First-principles data

Calculations on an O atom (neighbours Zn at 1.97 Å (which has 4 O), Zn at 1.99 Å (4 O), Zn at 2.01 Å (4 O), Zn at 2.03 Å (4 O)) in amorphous In-Ga-Zn oxide (In:Ga:Zn = 1:1:4) (defect-free, quenched sample 3) with HSE06 ΔSCF on r²SCAN geometries (remark: not checked against measurements; a learned potential made the glass) yield a ΔE_B(O 1s) with respect to the pristine-film O average of -0.52 eV.
Calculations on SnS-structured monolayer GeSe (at +4% biaxial strain, uniform polarization reversal at fixed lattice) with HSE06 on r²SCAN+rVV10 geometries (remark: not checked against measurements; not at this method's own saddle) yield a ferroelectric switching barrier of 451.40 meV per 4-atom cell.
With HSE06 on r²SCAN+rVV10 geometries, we obtain for wurtzite-type Al0.83Sc0.17N with lutetium substituted on 8.33% of the cation sites (stress-free, one quasi-random Al36Sc8Lu4N48 cell) (remark: this method missed its lab check) a calculated band gap (counting any defect levels) of 4.88 eV.
With r²SCAN, we obtain for the O-site N dopant in low-density a-InGaZnO4 (4.75 g/cc) (charge +1, as N bonded to an O, with O bonded to In at 2.19 Å, In at 2.20 Å, and N bonded to Ga at 1.92 Å, In at 2.22 Å, In at 2.28 Å) (remark: a learned potential made the glass; the holes would rather be in the valence band) an O–N bond length of 1.570 Å, a harmonic frequency of the defect's highest localized mode with the host clamped of 727 1/cm, a Bader partial charge on that oxygen of -0.87 e and a Bader partial charge on that nitrogen of -0.92 e.
With r²SCAN, we obtain for indium(III) arsenide an interatomic separation r(In-As) for the 4 As atoms closest to In of 2.65 Å.
Calculations on the elementary step Al(CH3)2* + CoCl2* → Al(CH3)2Cl* + CoCl* on Al/Co-terminated CoAl(110) with optB88-vdW//rev-vdW-DF2 (remark: this method puts whole depositions too far uphill; the program warned about an electronic state) yield a reaction energy at infinite separation of the adsorbed species of -0.40 eV.
Calculations on the C–C interstitial–interstitial complex in iridium in Fm-3m, No. 225 (108-site supercell, 2.85 Å apart, sharing 2 host neighbours, each C beside 6 Ir) with RPBE on rescaled r²SCAN geometries (remark: not checked against measurements) yield an E_bind (> 0 attractive, < 0 repulsive) of -0.210 eV.
With RPBE//r²SCAN+rVV10, we obtain for the reaction Ga* + 3 F* + 2 H2(g) → Ga vacancy + GaH2F(g) + 2 HF(g) at a top Ga atom (originally bonded to 3 F and 2 O) on (010) surface of fluorinated β-Ga2O3, 11.6 F atoms/nm² (1.37 nm² cell) (remark: r2SCAN+rVV10 missed its lab check on which materials etch; the surface is metastable, as it has a lower form) an overall reaction energy, normalized per atom removed of 3.05 eV.
Calculations on the reaction Si-Si + HCl → Si-Cl + H-Si of one molecule with one Si-Si bond in amorphous SiC:H dielectric whose H atomic fraction is 42% (represented by Si40C44H60) (at one 2.39 Å bond picked as typical, with the attacked Si bonded to 1 H, 2 C and 1 Si, and the leaving Si to 2 C and 2 Si at angles of 95°, 115° and 130° to the bond, in the product) with r²SCAN+rVV10 (remark: the glass is a bond-switching model) yield a QTAIM charge of the attacked Si center of 2.78 e, a Bader charge q(Si) of the leaving atom of 2.12 e, an AIM charge on the chlorine atom from the reactant molecule of -0.78 e and a Bader charge on the transferred H atom of -0.66 e.
With transition-state theory on optB88-vdW//r²SCAN+rVV10, we obtain for the reaction O-[C3H9Si]* + Hf(NMe2)4 → O-Hf(NMe2)3* + [C3H9Si]NMe2 (Hf(NMe2)4 = tetrakis(dimethylamido)hafnium) at a full inhibitor layer of (diethylamino)trimethylsilane (bound by SiMe3(NEt2) + H* → SiC3H9* + C4H11N; 2.5 per nm²) on OH-terminated amorphous HfO2 (6.7 OH nm⁻²) (1.19 nm² cell, gas at 10 Pa) (remark: not checked against measurements; an unconfirmed saddle; one patch of a glass that a learned potential made; other bonds change too; with estimated vibrations) a log k (base 10, k in s⁻¹) for the surface reaction from the adsorbed state at 250 °C of -10.4.
With a collision-limit estimate on r²SCAN-D4//PBE0-D3(BJ), we obtain for the gas-phase reaction MgCpEt → MgCp + Et (remark: not checked against measurements) a log10(k∞,max/s⁻¹) at 200 °C of -4.9, a log10(k∞,max/s⁻¹) at 300 °C of -0.8 and a log10(k∞,max/s⁻¹) at 400 °C of 2.0.
Calculations on a freestanding 1.9-nm-thick (100)-oriented thin film of ruthenium monosilicide in Pm-3m, No. 221 (13 atomic layers, both faces Si-terminated) with PBEsol on rescaled r²SCAN geometries (remark: not checked against measurements) yield an energy per atom relative to the bulk crystal at 0 K (excess atoms referenced to diamond-structure Si) of 0.178 eV per atom and a 0 K surface excess energy per nominal area with a diamond-cubic silicon reservoir for off-stoichiometric atoms of 2.19 J/m2.
Calculations on the etch step (*N)3Si(NH2) + HF(g) → (*N)3SiF + NH3(g) (HF replacing NH2) on (10-10) face of beta-Si3N4 carrying 4.5 NH2 and 4.5 NH groups per square nanometer (1.32 nm² cell) with r²SCAN+rVV10 (remark: the saddle covers only a later part of the step; charges from the smooth valence density) yield a Bader charge of the reacting Si atom at the transition state of 3.09 e, a Bader charge of the reacting N atom at the transition state of -1.51 e, a Bader charge of the reacting F atom at the transition state of -0.88 e and a Bader charge of the reacting H atom at the transition state of 0.49 e.
Calculations on an In atom (bonded to 6 O; 3.65 Å from the defect) at an O vacancy holding one H (charge +1; as H on metal; the missing O was bonded to 1 In and 3 Zn; nearest metals Zn at 2.0 Å, Zn at 2.0 Å, In at 2.4 Å, Zn at 2.4 Å and Zn at 3.2 Å) in indium zinc oxide (amorphous, 1 In per 3 Zn) with r²SCAN (remark: not checked against measurements; a learned potential made the glass; without the cell's charged background, about 0.2 eV higher per unit of positive charge; with the core hole its sign may differ) yield an initial-state contribution to the In 1s binding energy shift from the average over In atoms in the defect-free film of -0.19 eV and an initial-state In 1s core-level binding energy shift relative to the same atom in the defect-free structure of -0.01 eV.
Calculations on Mn on Ti's site in TiN in Fm-3m (rich limits set by the pure elements or spontaneous vacancies, ignoring other compounds) with RPBE on r²SCAN geometries (remark: not checked against measurements) yield a solution energy of Mn under Ti-rich conditions, relative to bulk Mn of 2.08 eV and a solution energy of Mn under N-rich conditions, relative to bulk Mn of 0.32 eV.
With PBE0-D3(BJ), we obtain for the gas-phase reaction Al(N(CH3)2)F2 → Al(N(CH3)2)F + F (remark: not checked against measurements) a molar enthalpy of reaction at 298 K of 629.1 kJ/mol and an entropy of reaction at 298 K and 1 bar of 146 J/(mol K).